Calculated properties

We ran SevenNet-l3i5 (machine-learned potential) on a neutral vacancy on the Cu sublattice in Cu2Mn2AsSb (#99) (24-atom cell, from the pure elements) and found that its E_f is 0.03 eV.
When a neutral vacancy on the Ge sublattice (site 1 of 3) in ordered Ge1.5Si1.5N4 (#6) (28-atom cell, from the pure elements) is calculated with PBE (remark: doubtful: it includes the strain energy of another functional's geometry), the E_f is 7.91 eV.
When a neutral O vacancy (next to 1 W) in tetragonal WO3 (P4/ncc) (32-atom cell, W-rich) is calculated with PBEsol, the E_f is 0.21 eV.
When a neutral Si vacancy in TiSiO4 (Cmmm) (24-atom cell, from the pure elements) is calculated with PBE (remark: doubtful: it includes the strain energy of another functional's geometry), the E_f is 12.33 eV.
We ran PET-OMat-S+D3(BJ) (machine-learned potential) on a neutral vacancy on the Hg sublattice in laffittite (AgHgAsS3) (36-atom cell, from the pure elements) and found that its E_f is 1.50 eV.
We ran MACE-MPA-0 (machine-learned potential) on a neutral O self-interstitial in YGe2NbO8 (#82) (24-atom cell, from the pure elements) and found that its E_f is 1.76 eV.
When a neutral F interstitial in MgO (magnesium oxide) (54-atom cell, Mg-rich) is calculated with AM05 (remark: doubtful: it includes the strain energy of another functional's geometry), the E_f is 2.83 eV.
We ran PBEsol on neutral antisite Mo on the W sublattice in a sheet of WMo2S6 (36-atom cell, from the pure elements) and found that its E_f is -0.17 eV.
We ran PBEsol on a neutral H interstitial in CdHfO3 (cadmium hafnate) (#8) (30-atom cell, from the pure elements) (remark: doubtful: it includes the strain energy of another functional's geometry) and found that its E_f is 0.98 eV.
We ran PBEsol+D3(BJ) on a neutral Cu vacancy in fluorite-type Al2Cu (Fm-3m) (24-atom cell, Al-rich) (remark: doubtful: it includes the strain energy of another functional's geometry) and found that its E_f is 1.48 eV.
We ran SevenNet-0+D3(BJ) (machine-learned potential) on a neutral O interstitial in AlInGa2O6 (R3) (40-atom cell, from the pure elements) and found that its E_f is 2.04 eV.
When a neutral H interstitial in ordered Ge2.5Si0.5N4 (#6) (28-atom cell, from the pure elements) is calculated with SevenNet-l3i5 (machine-learned potential), the E_f is 0.73 eV.
When a neutral Si vacancy in B20 CoSi (P213) (32-atom cell, Co-rich) is calculated with LDA (remark: doubtful: it includes the strain energy of another functional's geometry), the E_f is 1.85 eV.
We ran r²SCAN+rVV10 on a neutral lattice vacancy in 2H-silver (36-atom cell, from the pure elements) (remark: doubtful: it includes the strain energy of another functional's geometry) and found that its E_f is 0.93 eV. As measured, Ag (Fm-3m) has a vacancy formation energy of 1.1 eV (average of experimental values).
We ran SevenNet-0 (machine-learned potential) on a neutral vacancy on the Zr sublattice (site 1 of 3) in Hf2Zr3CN4 (#8) (30-atom cell, from the pure elements) and found that its E_f is 4.72 eV.
We ran PBE on a neutral vacancy on the N sublattice in Ba2N (dibarium nitride) (#166) (36-atom cell, Ba-rich) (remark: doubtful: it includes the strain energy of another functional's geometry) and found that its E_f is 0.76 eV.
We ran PBEsol on a neutral vacancy on the O sublattice (site 2 of 3) in CoV2O6 (cobalt metavanadate) (#12) (27-atom cell, from the pure elements) and found that its E_f is 3.96 eV.
We ran PBEsol on a neutral Ga self-interstitial in In2GaAlP4 (#25) (32-atom cell, from the pure elements) and found that its E_f is 2.93 eV.
When a neutral vacancy on the S sublattice (4-fold site) in InAlS3 (#194) (30-atom cell, from the pure elements) is calculated with PBEsol, the E_f is 1.87 eV.
When a neutral Hf-on-Zr antisite in HfZr4O10 (I4/m) (45-atom cell, from the pure elements) is calculated with MACE-MPA-0 (machine-learned potential), the E_f is -0.60 eV.
We ran PBE+D3(BJ) on a neutral S self-interstitial in NbWS2Se2 (#187) (24-atom cell, from the pure elements) (remark: doubtful: the cells may differ in a second way, such as a distortion that only some of them made, so their differences needn't come from the stated change) and found that its E_f is 1.27 eV.
When a neutral vacancy on the Se sublattice in NaGaSe2 (#140) (32-atom cell, from the pure elements) is calculated with PET-OMat-S (machine-learned potential), the E_f is 2.36 eV.
We ran optB88-vdW on a neutral vacancy on the S sublattice (site 4 of 6) in TaWMoS6 (#8) (27-atom cell, from the pure elements) (remark: doubtful: it includes the strain energy of another functional's geometry) and found that its E_f is 3.24 eV.
When a neutral vacancy on the Ga sublattice (next to 4 Sb) in Ga3AsSb2 (#119) (30-atom cell, from the pure elements) is calculated with PBE (remark: doubtful: it includes the strain energy of another functional's geometry), the E_f is 1.35 eV.